Simulation summary

Nb₂TaTiC₃ (space group R3m, No. 160), (112̄0) facet, 7.8 Å film by r2SCAN+SOC -> work function φ 3.58 eV
SrAuCuSi2 (space group I-4m2), (100) surface, 4.2 Å film by DFT (r2SCAN) -> nearest-neighbor distance averaged over all atoms 2.513 Å, film thickness t from the outermost nuclear positions 2.460 Å, minimum distance between any two atoms 2.360 Å
βII-FeLi₂SiO₄, Cu_Fe, 1 in 4 by DFT (r2SCAN) -> net spin magnetic moment per cell 13 μB, highest spin moment of any atom 3.609 μB
Ag₂SO₃ (space group P2₁/c, No. 14), Sb_S, 1 in 8 by WC -> theoretical widest DOS gap near the Fermi level EF 1.950 eV, theoretical energy gap between occupied and unoccupied states 0.000 eV [experimental value: undoped Ag2SO3 (P21/c): optical gap 3.31 eV (powder, UV-vis diffuse reflectance)]
Ti2NbCN2 (space group I4mm), (110) surface, 6.4 Å film by DFT-PBEsol -> surface energy σ 1.63 J/m²
Mg12AuIn3 (space group P4/mmm), neutral Mg vacancy (site 5 of 5), 32-atom cell, from the pure elements by DFT (r2SCAN) -> defect formation energy 0.73 eV
Pd14BiPbAs4 (space group Cmmm) by hybrid DFT (HSE06) (remark: doubtful: it includes the strain energy of another functional's geometry) -> formation enthalpy -0.52 eV atom⁻¹
CrTa₃Ti₄N₆ (space group C2/m, No. 12) by PET-OMat-S (machine-learned potential) -> polycrystalline transverse sound velocity 3.934 km s⁻¹, Debye temperature ΘD from the average sound velocity 583.6 K
Co₆MnP₄ (space group P6̄m2, No. 187), V_P (q = 0) (6-fold site), 33-atom cell, from the pure elements by r2SCAN+rVV10 (remark: doubtful: it includes the strain energy of another functional's geometry) -> defect formation energy 2.82 eV
Fe₂VNb (space group P4/mmm, No. 123), (110) facet, 7.9 Å film by DFT (r2SCAN) (remark: doubtful: it includes the strain energy of another functional's geometry) -> surface energy σ 2.39 J/m²
Rb2ReFCl5 (space group I4mm), neutral F vacancy, 36-atom cell, from the pure elements by SevenNet-0 (machine-learned potential) -> defect formation energy 3.13 eV
AuZr₂HfN (space group P4/mmm, No. 123) by MS2 (remark: doubtful: it includes the strain energy of another functional's geometry) -> enthalpy of mixing ΔH_mix from the Pm3̄m end members Hf₃AuN and Zr₃AuN 0.444 meV atom⁻¹
HgZn4SSe4 (space group R3m), As substituting for Se (site 1 of 4), 1 in 12 by hybrid DFT (HSE06) (remark: doubtful: it includes the strain energy of another functional's geometry) -> substitution energy 2.34 eV
NiCoLa (space group P6̄m2, No. 187), Nᵢ (q = 0), 24-atom cell, from the pure elements by MACE-MPA-0 (machine-learned potential) -> defect formation energy -1.05 eV
GaVO₂ (space group R3̄m, No. 166), (112̄0) facet, 4.1 Å film by DFT (r2SCAN) -> work function φ 3.68 eV
Ni₂LaGeN (space group Cmcm, No. 63), (100) facet, 5.5 Å film by vdW-DF-C09 -> density of electronic states g(E) within roughly 0.2 eV on either side of the Fermi level 0.909 states/eV per atom